{"compound": "beta-Ga2O3", "space_group": "C2/m, no. 12", "system": "hafnium substitutional on gallium neighboring a lithium substitutional on gallium, charge +1, spin 1, on the Ga site with 4 O at a mean 1.84 Å and the Ga site with 6 O at a mean 2.00 Å, about C1 symmetry", "method": "DD-PBE0 on HSE06 geometries", "total gallium spin population [electrons]": -0.04, "total hafnium spin population [electrons]": 0.00, "total lithium spin population [electrons]": 0.00, "total oxygen spin population [electrons]": 2.04}